First-principles data

Y-doped Σ5 (210)[001] symmetric tilt grain boundary of bcc Mo, one solute atom per 0.89 nm² by PBEsol (remark: the same calculation in r2SCAN missed its lab check) → solute binding energy at the most stable site relative to a substitutional site in bulk Mo, negative if bound -1.38 eV